Calculated properties

crystal; case; functional; remark; result
Zr at the coincidence boundary between Cu (111) and Ru (0001); one solute atom per 0.72 nm², matched at 13:12 surface cells, rotated by 16.1°, Ru strained by -2.7% and -2.7%; RPBE; "the same calculation in r2SCAN missed its lab check; an idealized interface, with no sites tried inside the Ru; the conductor would break within itself first"; solute-induced change in the work of separation per solute atom in the Rice-Wang model, solute on the Ru side after fracture (negative = embrittling) 0.13 eV
Mg solute atom at the Σ9 (114) symmetric tilt grain boundary about the [1-10] axis in body-centred cubic W; one solute atom per 0.85 nm²; RPBE; only its sign in r2SCAN was checked against measurements; Rice-Wang ΔW_sep per solute, no solute migration to a better surface site after cleavage (< 0 embrittling) -0.95 eV
Zr at the coincidence interface of Rh(111) with N-terminated TiN(111); one solute atom per 1.00 nm², matched at 16:13 surface cells, rotated by 13.9°, TiN strained by -0.4% and -0.4%; r2SCAN; "this method missed its lab check; an idealized interface, with no sites tried inside the TiN; the host has moments that may be an artifact"; "solute-induced change in the work of separation per solute atom in the Rice-Wang model, solute on the Rh side after fracture (negative = embrittling) 1.30 eV; change in ideal work of separation per area, solute remaining on the Rh surface 0.21 J/m²"
interstitial F at the Si-terminated NiSi2(111)/N-terminated TiN(111) coincidence interface; one solute atom per 0.88 nm², matched at 7:12 surface cells, rotated by 10.9°, TiN strained by -2.8% and -2.8%; RPBE; "the same calculation in r2SCAN missed its lab check; an idealized interface, with no sites tried inside the TiN; the fracture surfaces are metastable; the conductor would break within itself first"; free-surface minus interface segregation energy per solute atom (Rice-Wang, negative = embrittling), with the solute on the NiSi2 fracture surface -2.13 eV
Ta at the Σ19 (331) symmetric tilt boundary about the [1-10] axis in fcc Cu; one solute atom per 1.11 nm²; PBEsol; only its sign in r2SCAN was checked against measurements; Rice-Wang change in work of separation per solute atom, solute at its most stable site on either fracture surface (negative if embrittling) 0.19 eV
Mn at the coincidence interface of Rh(111) with two sheets of graphene; one solute atom per 0.81 nm², matched at 13:16 surface cells, rotated by 13.9°, graphene strained by -1.6% and -1.6%; r2SCAN+rVV10; "the same calculation in r2SCAN missed its lab check; an idealized interface, with no sites tried inside the graphene; the host has moments that may be an artifact"; "change in work of separation per solute atom (Rice-Wang model, solute left on the graphene surface, negative for embrittlement) 4.21 eV; change in the ideal work of adhesion per unit area, solute on the graphene fracture surface 0.84 J/m²"
C atom replacing Si at the coincident-lattice interface between tetragonal MoSi2(110) and the (0001) face of Ru; one solute atom per 1.24 nm², matched at 7:19 surface cells, rotated by 4.2°, Ru strained by 1.6% and 1.3%; r2SCAN; "this method missed its lab check; an idealized interface, with no sites tried inside the Ru; the conductor would break within itself first"; "free-surface minus interface segregation energy per solute atom (Rice-Wang, negative = embrittling), with the solute on the MoSi2 fracture surface -0.03 eV; ΔW_sep/A, solute on the MoSi2 fracture surface 0.00 J/m²"
Ta at the Σ3 (112)[1-10] symmetric tilt grain boundary in fcc Ir; one solute atom per 0.72 nm²; RPBE; only its sign in r2SCAN was checked against measurements; Rice-Wang change in work of separation per solute atom, solute at its most stable site on either fracture surface (negative if embrittling) -0.35 eV
Mg at the Rh(111)/β-Si3N4(0001) coincidence interface; one solute atom per 1.56 nm², matched at 25:3 surface cells, rotated by 30°, Si3N4 strained by 2% and 2%; PBEsol; "the same calculation in r2SCAN missed its lab check; an idealized interface, with no sites tried inside the Si3N4; the fracture surfaces are metastable; includes a transfer of charge that parted faces wouldn't have"; free-surface minus interface segregation energy per solute atom (Rice-Wang, negative = embrittling), with the solute on the Si3N4 fracture surface 0.13 eV
Ru_Si substitutional defect at the (101) twin boundary in MnP-type NiSi; one solute atom per 1.01 nm²; r2SCAN; "not checked against measurements; may depend strongly on the coverage; the fracture surfaces are metastable"; "Rice-Wang ΔW_sep per solute, no solute migration to a better surface site after cleavage (< 0 embrittling) 0.43 eV; change in work of separation per unit area (solute left in its as-cleaved position) 0.07 J/m²; solute segregation energy to the free surface of NiSi, substitutional bulk reference, no migration to another surface site after cleavage (negative favours segregation) -0.90 eV"
Σ5 (210)[001] symmetric tilt coincidence-site-lattice boundary in CsCl-type RuAl with Cu occupying the Al site; one solute atom per 1.19 nm²; PBEsol; not checked against measurements; Rice-Wang change in work of separation per solute atom, solute at its most stable site on either fracture surface (negative if embrittling) -0.06 eV
interstitial B at the coincidence interface of Pnma NiSi(010) with Ta-terminated WC-type TaN(0001); one solute atom per 1.42 nm², matched at 5:19 surface cells, rotated by 7.4°, TaN strained by 3.5% and -3%; RPBE; "the same calculation in r2SCAN missed its lab check; an idealized interface, with no sites tried inside the TaN; the conductor would break within itself first"; free-surface minus interface segregation energy per solute atom (Rice-Wang, negative = embrittling), with the solute on the TaN fracture surface -0.04 eV
P substituting for Si at the coincidence interface of tetragonal MoSi2(110) with Ti(0001); one solute atom per 0.71 nm², matched at 4:9 surface cells, rotated by 0.1°, Ti strained by 2.8% and 2.5%; PBEsol; "the same calculation in r2SCAN missed its lab check; an idealized interface, with no sites tried inside the Ti; a lower structure may exist; a lower, rearranged form isn't counted; the conductor would break within itself first"; free-surface minus interface segregation energy per solute atom (Rice-Wang, negative = embrittling), with the solute on the MoSi2 fracture surface 0.44 eV
Mo_Al at the CSL interface between NiAl(110) and bcc Ta(110); one solute atom per 0.70 nm², matched at 2:3 surface cells, rotated by 0°, Ta strained by 0.1% and 0.1%; PBEsol; "the same calculation in r2SCAN missed its lab check; an idealized interface, with no sites tried inside the Ta; the conductor would break within itself first"; solute-induced change in the work of separation per solute atom in the Rice-Wang model, solute on the Ta side after fracture (negative = embrittling) 2.40 eV
interstitial H at the metastable form of the coincidence interface of RuAl(110) with O-terminated α-quartz SiO2(0001); one solute atom per 1.26 nm², matched at 10:6 surface cells, rotated by 0°, SiO2 strained by 1.1% and -1%; PBEsol; "the same calculation in r2SCAN missed its lab check; an idealized interface, with no sites tried inside the SiO2; the partner has distorted; the clean interface may be only metastable; the interface was relaxed in a higher electronic state; the fracture surfaces are metastable; the conductor would break within itself first; the bare oxygen-rich face may have a lower form"; free-surface minus interface segregation energy per solute atom (Rice-Wang, negative = embrittling), with the solute on the RuAl fracture surface -0.09 eV
Nb at the Rh(111)/α-Al2O3(0001) coincidence interface with Al-terminated α-Al2O3; one solute atom per 0.75 nm², matched at 3:1 surface cells, rotated by 30°, Al2O3 strained by -2.2% and -2.2%; r2SCAN; "this method missed its lab check; an idealized interface, with no sites tried inside the Al2O3; the cell's two interfaces act on each other across the thin layer; a lower structure may exist; the host has moments that may be an artifact"; "solute-induced change in the work of separation per solute atom in the Rice-Wang model, solute on the Rh side after fracture (negative = embrittling) -0.10 eV; change in ideal work of separation per area, solute remaining on the Rh surface -0.02 J/m²"
W at the Σ7 symmetric tilt GB with (321) boundary plane and [-111] rotation axis in fcc Rh; one solute atom per 0.81 nm²; RPBE; only its sign in r2SCAN was checked against measurements; Rice-Wang change in work of separation per solute atom, solute at its most stable site on either fracture surface (negative if embrittling) -0.26 eV
Ta replacing Al at the (112)[1-10] STGB in θ-CuAl2; one solute atom per 0.83 nm²; RPBE; "not checked against measurements; the fracture surfaces are metastable"; Rice-Wang change in work of separation per solute atom, solute at its most stable site on either fracture surface (negative if embrittling) 0.25 eV
interstitial F at the coincidence interface of Al-terminated θ-CuAl2(001) with Ti(0001); one solute atom per 1.08 nm², matched at 3:15 surface cells, rotated by 15°, Ti strained by 0.1% and -3.6%; r2SCAN; "this method missed its lab check; an idealized interface, with no sites tried inside the Ti; the partner has distorted; may depend strongly on the coverage; the host has moments that may be an artifact; the interface was relaxed in a higher electronic state; the conductor would break within itself first; the fracture surfaces are metastable"; "free-surface minus interface segregation energy per solute atom (Rice-Wang, negative = embrittling), with the solute on the CuAl2 fracture surface -1.10 eV; ΔW_sep/A, solute on the CuAl2 fracture surface -0.16 J/m²"
P_Ti at the coincidence-site interface between C54 TiSi2(001) and Ru(0001); one solute atom per 0.79 nm², matched at 1:3 surface cells, rotated by 29.9°, Ru strained by 2% and 1.4%, with a the shortest axis and c the longest; r2SCAN; "this method missed its lab check; an idealized interface, with no sites tried inside the Ru; the conductor would break within itself first"; "free-surface minus interface segregation energy per solute atom (Rice-Wang, negative = embrittling), with the solute on the TiSi2 fracture surface -1.82 eV; ΔW_sep/A, solute on the TiSi2 fracture surface -0.37 J/m²"
W solute at the Ir(111)∥BLG coincidence-lattice interface; one solute atom per 0.83 nm², matched at 13:16 surface cells, rotated by 13.9°, graphene strained by -0.5% and -0.5%; RPBE+D4; "the same calculation in r2SCAN missed its lab check; an idealized interface, with no sites tried inside the graphene"; change in work of separation per solute atom (Rice-Wang model, solute left on the graphene surface, negative for embrittlement) 9.47 eV
V at the coincidence interface of Cu(111) with Si-terminated 3C-SiC(111); one solute atom per 0.72 nm², matched at 13:9 surface cells, rotated by 13.9°, SiC strained by -1.4% and -1.4%; RPBE; "the same calculation in r2SCAN missed its lab check; an idealized interface, with no sites tried inside the SiC; the conductor would break within itself first"; solute-induced change in the work of separation per solute atom in the Rice-Wang model, solute on the Cu side after fracture (negative = embrittling) 0.80 eV
Sb_Si substitution at the coincidence-site-lattice interface between tetragonal MoSi2(110) and a graphene bilayer; one solute atom per 0.71 nm², matched at 4:13 surface cells, rotated by 13.9°, graphene strained by 2.1% and 1.8%; RPBE+D4; "the same calculation in r2SCAN missed its lab check; an idealized interface, with no sites tried inside the graphene"; change in work of separation per solute atom (Rice-Wang model, solute left on the graphene surface, negative for embrittlement) 3.79 eV
interstitial O at the coincidence interface of B20 CoSi(001) with O-terminated α-quartz SiO2(0001); one solute atom per 1.54 nm², matched at 8:7 surface cells, rotated by 0°, SiO2 strained by 2.9% and 1.8%; RPBE; "the same calculation in r2SCAN missed its lab check; an idealized interface, with no sites tried inside the SiO2; the partner has distorted; the host has moments that may be an artifact; the interface was relaxed in a higher electronic state; the conductor would break within itself first; the fracture surfaces are metastable; the bare oxygen-rich face may have a lower form"; free-surface minus interface segregation energy per solute atom (Rice-Wang, negative = embrittling), with the solute on the CoSi fracture surface -0.06 eV